Computed values

When Ba4N2S (Fd-3m, No. 227) is calculated with r²SCAN, the effective mass of electrons is 0.44 m₀. We ran PBEsol on CsSe3 (P-1) and found that its effective mass of electrons is 0.93 m₀. We ran r²SCAN on BiInO3 (bismuth indium oxide) (Pna21, No. 33) (remark: doubtful) and found that its effective mass of electrons is 0.90 m₀. When cubic O6Pb2ScTa (Fm-3m, No. 225) (at 12 GPa) is calculated with MVS, the effective mass of electrons is 0.27 m₀. We ran LDA on KSbBr4 (C2/m) (remark: doubtful) and found that its effective mass of electrons is 0.67 m₀. When C12H16NiO2S8 (P-1, No. 2) (at 2 GPa) is calculated with OFR2 (remark: doubtful), the effective mass of electrons is 2.12 m₀. We ran WC on cubic CaSiO3 perovskite (Pm-3m) (-4.5% uniaxial strain along [001], other dimensions held) and found that its effective mass of electrons is 0.44 m₀. We ran M06-SX on C2H2BClF3N (P-1, No. 2) (at 1 GPa) (remark: doubtful) and found that its effective mass of electrons is 5.55 m₀. We ran r²SCAN on KAuCdTe2 (potassium gold cadmium telluride) (P2/c, No. 13) and found that its effective mass of electrons is 0.42 m₀. We ran PBEsol on Y2ZnPtO6 (yttrium zinc platinum oxide) (C2/m, No. 12) (remark: doubtful) and found that its effective mass of electrons is 1.59 m₀. We ran mTASK on InGaAl5Sb7 (indium gallium aluminum antimonide) (R3m, No. 160) and found that its effective mass of electrons is 0.11 m₀. We ran PBEsol on Rb2KCu3P2 (rubidium potassium copper phosphide) (R-3m, No. 166) and found that its effective mass of electrons is 0.45 m₀. We ran TASK on CaTiO3 (calcium titanium oxide) (P4/mbm, No. 127) and found that its effective mass of electrons is 0.66 m₀. When CuO7S2 (P-1, No. 2) (at 9 GPa) is calculated with LDA+U (remark: doubtful), the effective mass of electrons is 4.31 m₀. We ran PBEsol on Be2HgZnTeSe3 (Cm) and found that its effective mass of electrons is 0.11 m₀. When RbPbRhF6 (rubidium lead rhodium fluoride) (F-43m, No. 216) is calculated with MN15-L, the effective mass of electrons is 0.75 m₀.